DFT results

Within DFT (PBEsol), a (110) film of Sr4Ca3 (about 10 Å thick ({110} on the underlying cubic axes), with Y for the outermost Ca) is found to have a work function of 2.70 eV.
A (001)-oriented slab of Co2Ni (approximately 10 Å thick, {100} in cubic notation, with rhodium replacing the outermost cobalt) was studied in DFT (PBEsol), where its work function equals 5.02 eV.
Within HSE06 hybrid DFT, a (0001)-oriented hexagonal RhAl3 surface (P6_3/mmc, hexagonal) (15.5 Å thick film) is found to have a work function of 3.97 eV.
Within HSE12s, a (1 1 0)-oriented tetragonal ordered Ta0.25Nb0.75Ru surface (P4/mmm, tetragonal) (6.4 Å thick film) is found to have a work function of 4.62 eV.